First-principles data

## LiNbO3-type LiTaO3
PBE0 results
ΔEf: -2.8 eV per atom
measured: formation enthalpy = -1419.2 kJ/mol, or -2.9418 eV/atom (hexagonal, 298 K)